Computed values

compound & method & normal stiffness [GPa/nm] & shear stiffness [GPa/nm] & gap between the layers' outermost nuclei [Å] \\
\hline
two-layer Ti2PS2 slab & r2SCAN+rVV10 & 72.3 & 20.7 & 2.921 \\